r²SCAN gives Na5HgS3 [C2/c] an electrons per atom (filled shells, Hg 5d) of 10, a band centre from the Fermi level (filled shells, Hg 5d) of -7.11 eV, an electrons per atom (filled shells, S 3p) of 5.3 and a band centre from the Fermi level (filled shells, S 3p) of -2.73 eV.